DFT results

| Compound | Space group | Theory | Result |
|---|---|---|---|
| hexagonal NbSi<sub>2</sub>C<sub>3</sub> | P6<sub>3</sub>mc, no. 186 | DFT (PBEsol) | lowest ω<sub>opt</sub>(Γ) (< 0 if imaginary) 43.80 1/cm |
| cubic Ga<sub>2</sub>PdRu | Fm-3m, no. 225 | r2SCAN meta-GGA | λ<sub>ep</sub> 0.358; electron mean free path at 300 K 10.75 nm |